DFT results

Q: What does DFT (r2SCAN) give for Ca<sub>3</sub>B<sub>2</sub>N<sub>4</sub> (space group R-3m, No. 166)?
A: The static dielectric constant ε<sub>0</sub> is 15.3.

Task: estimate the r²SCAN+rVV10 result for Na₃AlBi₂ (space group #72).
Answer: static dielectric constant ε<sub>0</sub> 19.1

Task: estimate the DFT (r2SCAN) result for NaLi<sub>3</sub>(BF<sub>4</sub>)<sub>4</sub> (space group P2/m, No. 10).
Answer: static dielectric constant ε<sub>0</sub> 5.9

Q: What does DFT (r2SCAN) give for Rb<sub>2</sub>Pb<sub>2</sub>Si<sub>4</sub>O<sub>11</sub> (space group C2, No. 5)?
A: The static dielectric constant ε<sub>0</sub> is 6.8.